Simulation summary

When ZnSr4O5 (I4/mmm) is calculated with DFT-HSE06, the calculated VBM–CBM gap is 3.61 eV. When ordered CsO4I0.5Br0.5 (I-4m2) (+1.5% biaxial strain in the (001) plane, other dimensions held) is calculated with DD-RSH-CAM, the calculated VBM–CBM gap is 8.25 eV.